PBEsol predicts that sodium antimony hexafluoride (NaSbF<sub>6</sub>) in Fm-3m, #225 (at 2.5 gigapascals) (remark: without LO-TO splitting) has a top optical phonon of 679 cm-1. PET-OMat-S (machine-learned potential) predicts that Mo<sub>3</sub>Ti in Pm-3n, #223 has an energy of formation of 0.01 eV/atom.